Within ωB97M-V//r2SCAN+rVV10, the reaction Ru(dmpd)2 → Ru(dmpd)* + dmpd* (Ru(dmpd)2 = bis(2,4-dimethylpentadienyl)ruthenium) on OH-terminated amorphous HfO2 (6.7 OH nm⁻²) (1.19 nm² cell) (remark: r2SCAN+rVV10 missed its lab check on barriers; a lower path may exist; crowded by its periodic images; one patch of a glass that a learned potential made; other bonds change too; the saddle may be that of another motion) is found to have an activation barrier (from the adsorbed state) of 3.06 eV and a transition-state energy (relative to the separated reactants) of 1.43 eV.
The reaction O-H* + GeH4 → O-GeH3* + H2 on methylated amorphous SiO2 (a model of SiOCH), with 2.8 Si-CH3 and 1.4 OH per nm² (1.45 nm² cell) was studied in r2SCAN+rVV10 (remark: one patch of a glass that a learned potential made; the slab may have a lower form), where its length of the new Ge-O bond in the product equals 1.79 Å.
Within LAK ΔSCF on r2SCAN geometries, amorphous Ga2O3 (defect-free) (remark: such values missed their lab check; a learned potential made the glass) is found to have a change in the mean binding-energy difference O 1s less Ga 2p (relative to crystalline β-Ga2O3, mean over 4 quenched samples) of -0.09 eV, a change in the mean binding-energy difference O 1s less Ga 2p (relative to crystalline β-Ga2O3, lowest of 4 quenched samples) of -0.14 eV, a change in the mean binding-energy difference O 1s less Ga 2p (relative to crystalline β-Ga2O3, highest of 4 quenched samples) of -0.06 eV and a scatter (1σ) of the change in the mean binding-energy difference O 1s less Ga 2p (over 4 quenched samples) of 0.04 eV.
Within r2SCAN+rVV10 on rev-vdW-DF2 geometries, an ordered monolayer of the alkyne C6H10 (R-C≡CH → RCC* + ½ H2, R = butyl) on clean Cu(111) (5.21 molecules per nm², 2 per cell) (remark: not checked against measurements) is found to have a reaction energy per molecule (from the uncoated surface and the gas, negative if favourable) of -1.20 eV and a work function of the uncoated surface of 4.95 eV.
Ge on Si's site next to interstitial H in diamond cubic Si [Fd-3m] (charge -1, C3v symmetry) was studied in PBEsol at r2SCAN's lattice, where its bond length H-Si (at the defect, 64-site cell, one k-point) equals 1.672 Å.
An H atom (neighbours Zn at 1.78 Å (which has 4 O), Zn at 1.84 Å (4 O); nearest O at 2.36 and 2.58 Å) with the most spin in its sphere at an O vacancy holding two H (charge +1; as two H on metals; the missing O was bonded to 2 In, 1 Ga and 1 Zn; nearest metals Ga at 2.1 Å, In at 2.2 Å, Zn at 2.3 Å, In at 2.5 Å and Zn at 3.2 Å) in amorphous InGaZnO4 was studied in DFT (r2SCAN) (remark: a learned potential made the glass; the structure isn't a minimum in HSE06; this form is never the stable one in HSE06), where its isotropic ¹H hyperfine coupling equals 739 MHz, its principal ¹H hyperfine value (smallest in size) equals 737 MHz, its principal ¹H hyperfine value (middle in size) equals 739 MHz and its principal ¹H hyperfine value (largest in size) equals 740 MHz.
anatase TiO2 with 2 In for Ti and 1 W for Ti in 8 formula units (lowest arrangement found, stress-free, space group P1) was studied in r2SCAN+rVV10 (remark: not checked against measurements), where its shortest lattice constant equals 3.837 Å, its middle lattice constant equals 3.848 Å, its longest lattice constant equals 9.966 Å, its volume per formula unit equals 36.78 Å³ and its largest displacement from an ideal site equals 0.23 Å.
the gas-phase reaction AlH3(NEtMe2) → AlH2(NEtMe2) + H was studied in CCSD(T)//PBE0-D3(BJ) (remark: not checked against measurements), where its bond dissociation enthalpy at 298 K equals 369.5 kJ/mol.
The cell's unreacted N-H bonds (16, held in place) around the step N-HfCl3* + NH3 → N-HfCl2(NH2)* + HCl (earlier: HfCl4 binds at N-H and loses Cl as HCl) on β-Si3N4(0001) with NH2 and NH coverages of 6.0 and 6.0 nm⁻² (1.5 nm² cell) was studied in PBEsol Born charges (remark: not checked against measurements; rough, from few k-points), where its summed infrared intensity of their stretches (before the step, field normal to the surface) equals 108 km/mol.
The surface step with line direction [1-10] on the (110) plane of molybdenum disilicide (C11b structure, unreconstructed, one layer high, from the vicinal (2 2 -1) surface with terraces 15.6 Å wide, lowest-energy edge termination in PBEsol at midway chemical potentials, whose least coordinated atom is Si with 5 neighbours, with 1 more Si atom per period than the crystal and its terraces would have, for the Mo atom with 9 neighbours within 3.13 Å) was studied in DFT (PBEsol), where its outward displacement from the bulk site (normal to the vicinal surface) equals -0.04 Å, its mean change in its bond lengths from the bulk equals -0.9 % and its centre of its occupied d states (relative to the Fermi level) equals -2.58 eV.
MoO2Cl2 adsorbed on a full inhibitor layer of benzaldehyde (bound by benzaldehyde → C7H5O* + ½ H2; 2.0 per nm²) on clean Mo(110) (1.54 nm² cell) was studied in transition-state theory on optB88-vdW//r2SCAN+rVV10 (remark: not checked against measurements; with estimated vibrations), where its Arrhenius activation energy of molecular desorption (400 °C) equals 2.08 eV, its log10 of the rate constant of molecular desorption in s⁻¹ (250 °C) equals -2.0, its log10 of the rate constant of molecular desorption in s⁻¹ (400 °C) equals 2.6 and its log10 of the rate constant of molecular desorption in s⁻¹ (550 °C) equals 5.4.
Within ωB97M-V//ωB97X-D3(BJ), the gas-phase dissociative ionization e⁻ + GaMe2(NC4H8) → GaMe(NC4H8) + CH3⁺ + 2 e⁻ (ligand: pyrrolidino) (remark: not checked against measurements) is found to have a thermochemical threshold energy at 0 K of 13.04 eV.
Within ωB97X-D3(BJ), the complex formed between WCl5 and Si(CH3)(OSiH3)3 in the gas phase before they react to yield W(CH3)Cl4 and SiCl(OSiH3)3 (doublet; second reactant: a molecular model of a methyl; surface modeled: a low-k organosilicate) is found to have a Si-Cl distance (bond that the reaction forms) of 3.41 Å and a Si-Cl Mayer bond order (bond that the reaction forms) of 0.04.
decomposition of adsorbed Ti(NH3)Br3 to adsorbed TiBr3 and adsorbed NH3 on N/Ti-terminated TiN(100) was studied in harmonic transition-state theory on r2SCAN+rVV10//rev-vdW-DF2 (remark: the same calculation in rev-vdW-DF2 missed its lab check on barriers; a lower minimum than the products' lies just after the saddle), where its log10 of the backward rate constant in s⁻¹ (300 °C, per site at unit coverages) equals 7.4.
an O vacancy in a stack of amorphous Al2O3 between Ru(0001) electrodes (9.4 Å from the electrode's outer plane at interface 1, in the amorphous Al2O3, at a site bonded to 4 Al, 10.5×10¹³ per cm²) was studied in LAK (remark: one site in one model), where its charge state at the electrode's Fermi level equals 2 e and its number of Bader electrons that the electrode gains from the defect equals 1.02.
O adatom on Ir(111) precovered with 3.9 CH per nm² (1.03 nm² cell) was studied in RPBE//rev-vdW-DF2 (remark: the same calculation in rev-vdW-DF2 missed its lab check on clean surfaces), where its formation energy (against H2O(g) and H2(g)) equals 1.11 eV and its change in adsorption energy from the clean surface (positive if weaker) equals 0.27 eV.
Within RPBE, W on Co's site in hcp Co [P63/mmc] (remark: this method missed its lab check) is found to have a change in formation energy at a hydrostatic volume change of -1.5% of 68 meV, a change in formation energy at a hydrostatic volume change of +1.5% of -65 meV, a change in formation energy at -2% biaxial strain in the (001) plane of 168 meV, a change in formation energy at +2% biaxial strain in the (001) plane of -150 meV, a change in formation energy at -1% strain under uniaxial stress along [100] of 24 meV and a change in formation energy at +1% strain under uniaxial stress along [100] of -21 meV.
A Si dangling bond (backed by three Si, a centre of the Pb family) with added F (charge 0; 0.5 Å into the Si from the interface; nearest its centre are F at 0.8 Å, Si at 0.8 Å and Si at 2.7 Å) in a stack of SiO2 on Si(001) (model 3) was studied in PBEsol on HSE06 geometries (remark: atoms' shifts narrowly missed their lab check; one small model of the interface), where its initial-state Si 2p binding-energy shift caused by the defect (one atom 3.7 Å from the defect's centre) equals 0.02 eV, its initial-state Si 2p binding-energy shift caused by the defect (mean over 2 atoms 3.9 Å from the defect's centre) equals 0.00 eV, its initial-state Si 2p binding-energy shift caused by the defect (one atom 4.0 Å from the defect's centre) equals 0.00 eV, its initial-state O 1s binding-energy shift caused by the defect (one atom 4.0 Å from the defect's centre) equals -0.03 eV, its initial-state O 1s binding-energy shift caused by the defect (one atom 4.1 Å from the defect's centre) equals -0.03 eV and its initial-state Si 2p binding-energy shift caused by the defect (one atom 4.1 Å from the defect's centre) equals -0.01 eV.
aqueous [TiO(C2O4)(OH)2]²⁻ (square pyramidal, singlet, ligand bound by 2 carboxyl O; ligand, in any protonation state: oxalate) was studied in ωB97M-V/SMD//B3LYP-D4 with 12 explicit outer waters, where its total intrinsic atomic orbital charge on the outer waters equals -0.50 e.
gaseous SiHF (name: fluorosilylene) was studied in binary-encounter-Bethe (BEB) theory on Hartree-Fock orbitals with an ωB97M-V threshold (remark: not checked against measurements), where its total electron-impact ionization cross section at 10 eV equals 0.0653 Å², its total electron-impact ionization cross section at 12 eV equals 0.476 Å², its total electron-impact ionization cross section at 15 eV equals 1.01 Å², its total electron-impact ionization cross section at 20 eV equals 1.91 Å², its total electron-impact ionization cross section at 30 eV equals 3.30 Å² and its total electron-impact ionization cross section at 50 eV equals 4.33 Å².
the gas-phase reaction AlH2(OiPr) → AlH2(OH) + propene was studied in transition-state theory on ωB97M(2)//PBE0-D3(BJ) (remark: not checked against measurements), where its log10 of the high-pressure rate constant in s⁻¹ (200 °C) equals -15.2, its log10 of the high-pressure rate constant in s⁻¹ (300 °C) equals -10.1 and its log10 of the high-pressure rate constant in s⁻¹ (400 °C) equals -6.5.
An O atom (bonded to 1 Ga and 3 Zn at 1.90 to 2.04 Å) in amorphous mixed oxide of indium, gallium and zinc in the atomic proportions 1:1:2 (defect-free, quenched sample 4) was studied in HSE06 on r2SCAN geometries (remark: such values missed their lab check; a learned potential made the glass), where its quadrupole coupling C_Q of ¹⁷O equals -3.30 MHz.
the gas-phase dissociative ionization e⁻ + TiCl2(NMe2)2 → TiCl(NMe2)2⁺ + Cl + 2 e⁻ was studied in B2GP-PLYP-D3(BJ)//ωB97X-D3(BJ) (remark: not checked against measurements), where its thermochemical threshold energy at 0 K equals 10.97 eV.
Within ωB97X-D3(BJ), the MoCl4···SiCl(OSiH3)3 product complex formed from MoCl5 and Si(OSiH3)3 in the gas phase (triplet; second reactant: a molecular model of an E′ centre, which is a threefold Si with an unpaired electron; surface modeled: silica) is found to have an entropy at 298 K and 1 bar relative to the separated reactants of -209.4 J/(mol K), a total Hirshfeld charge on the first reactant's atoms of -0.11 e and a net spin population on the first reactant's atoms of 1.99.